- Ag<sub>2</sub>SiSe<sub>3</sub> (C2/c, No. 15), in the unit cell of Ag<sub>2</sub>SiS<sub>3</sub>: HISS calculated bandgap 0.95 eV
- ScRh2Si2 (I4/mmm): PBEsol+DMFT calculated bandgap 0.00 eV